[DFT (PBEsol)] α-cristobalite SiO2(101) surface with 4.9 single silanol groups per nm², band of the O-H stretch of OH bonded to Ge (one mode per cell) at the reacting site after the step Ge-O-H* + HfCl4 → Ge-O-HfCl3* + HCl (earlier: GeCl4 binds at O-H and loses Cl as HCl, then H2O replaces the grafted group's Cl with OH, releasing HCl (three times)), lateral cell size 1.6 nm² (remark: such values missed their lab check in r2SCAN+rVV10; the product may have lower forms): harmonic wavenumber = 3646 cm-1